DFT results

Within HSE06+D3(BJ), Cd1 N1 S1 Y1 in R-3m (on the lattice of YZnNS) is found to have a calculated VBM–CBM gap of 1.27 eV. Within optB88-vdW, Ca1 Co2 Sb1 Si1 in I4mm (+1.2% biaxial strain in the (001) plane) is found to have a calculated VBM–CBM gap of 0.00 eV.